Calculated properties

Al$_{0.83}$Sc$_{0.17}$N in the flat-layer P6_3/mmc-type hexagonal structure (planarity imposed), 4.17% of cation sites occupied by Lu, stress-free, one quasi-random Al38Sc8Lu2N48 cell by PBEsol (remark: not checked against measurements) -> lattice constant a 3.391 Å, lattice constant c 4.252 Å
layered hexagonal phase of Al$_{0.67}$Sc$_{0.33}$N containing calcium at 2.08% and hafnium at 2.08% of the cation sites, constrained to stay flat, stress-free, one quasi-random Al30Sc16HfCaN48 cell by r²SCAN (remark: not checked against measurements) -> lattice constant a 3.458 Å, lattice constant c 4.316 Å
NaCl-type AlN with Gd substituting 25% of the cations, stress-free, one quasi-random Al36Gd12N48 cell by PBEsol (remark: not checked against measurements) -> lattice constant a 4.365 Å
B2 RhAl (Pm$\bar{3}$m) by RPBE -> lattice constant a 3.020 Å [experiment: a = 2.99 Å (CsCl type)]
zinc blende AlN doped with 16.7% Lu on the cation sites, stress-free, one quasi-random Al40Lu8N48 cell by LDA (remark: not checked against measurements) -> lattice constant a 4.456 Å
zinc blende ZnO with uncompensated vacancies on 2.08% of the O sites, stress-free, Zn48O47 cell by r²SCAN (remark: not checked against measurements) -> lattice constant a 4.538 Å
polar orthorhombic (Pca21) ZrO2 with Sr on 3.12% of the cation sites and compensating vacancies on 1.56% of the O sites, (111) film at +1% biaxial strain, one quasi-random Zr31SrO63 cell by LDA (remark: not checked against measurements) -> lattice constant a 5.243 Å, lattice constant b 5.042 Å, lattice constant c 5.069 Å
rutile TiO2 with 1 Mg for Ti and 1 O vacancy in 8 formula units, lowest arrangement found, (101) film clamped to the lattice of IrO2, space group P1, the ideal rutile cell's axes by r²SCAN+rVV10 (remark: not checked against measurements; for one orientation of the dopants) -> lattice constant a 4.631 Å, lattice constant b 4.474 Å, lattice constant c 2.995 Å, volume per formula unit 31.01 Å³, largest deviation of a cell angle from 90° 1.4 degrees
layered hexagonal phase of GaN containing calcium at 16.7% and hafnium at 16.7% of the cation sites, constrained to stay flat, stress-free, one quasi-random Ga32Ca8Hf8N48 cell by LDA (remark: not checked against measurements) -> lattice constant a 3.471 Å, lattice constant c 4.600 Å
wurtzite Al$_{0.75}$Sc$_{0.25}$N:C,O (4.17% C and 4.17% O on an anion-site basis), stress-free, one quasi-random Al36Sc12C2N44O2 cell by r²SCAN+rVV10 (remark: not checked against measurements) -> lattice constant a 3.237 Å, lattice constant c 4.949 Å
perovskite CaTiO3 with 1 La for Ca and 1 N for O in 8 formula units, lowest arrangement found, stress-free, space group P1, pseudocubic axes a ≤ b ≤ c by PBEsol (remark: not checked against measurements) -> lattice constant a 3.809 Å, lattice constant b 3.821 Å, lattice constant c 3.843 Å, volume per formula unit 55.93 Å³, mean bond angle at the anions that join octahedra 154.6 degrees, largest deviation of a cell angle from 90° 0.8 degrees
orthorhombic W$_2$OsB$_2$ (Pnnm), axes c < a < b by r²SCAN -> lattice constant a 7.546 Å, lattice constant b 9.636 Å, lattice constant c 3.069 Å
Ti-doped rocksalt GaN with Ti on 18.8% of cation sites and charge-compensating cation vacancies on 6.25%, stress-free, one quasi-random Ga36Ti9N48 cell by r²SCAN (remark: not checked against measurements) -> lattice constant a 4.230 Å
zinc blende AlN doped with 8.33% In on the cation sites, stress-free, one quasi-random Al44In4N48 cell by LDA (remark: not checked against measurements) -> lattice constant a 4.390 Å
hexagonal AlN (layered, sheets fixed flat) with an average La cation-site occupancy of 8.33% and the dopants in successively filled adjacent layers perpendicular to c, stress-free, Al44La4N48 cell by LDA (remark: not checked against measurements) -> lattice constant a 3.356 Å, lattice constant c 4.289 Å
tetragonal TiAl (P4/mmm), L10 structure by RPBE -> lattice constant a 4.024 Å, lattice constant c 4.104 Å